Simulation summary

We ran rev-vdW-DF2 on CH3CO* dissociation into CH3* and CO* on Mo(321) (remark: not checked against measurements) and found that its Δ_rE for separately adsorbed species is -0.41 eV.
We ran optB88-vdW//r²SCAN+rVV10 on the reaction HfCp2Cl2 → C10H9Cl2Hf* + H* (by C-H scission; HfCp2Cl2 = dichlorobis(cyclopentadienyl)hafnium) at a full inhibitor layer of butanethiol (bound by BuSH → C4H9S* + ½ H2; 5.7 per nm²), less one molecule per cell, on bare Ru(0001) (1.57 nm² cell) (remark: not checked against measurements) and found that its reaction energy with the products still adsorbed, referenced to the separated reactants is 0.55 eV.